| Crystal | Symmetry | Theory | Result |
|---|---|---|---|
| potassium europium vanadium oxide K₃EuV₂O₈ | P2₁/m, no. 11 | r²SCAN | bulk modulus 47 GPa |
| PuCl6 | R-3 | r2SCAN+rVV10 | volume 28 Å³/atom |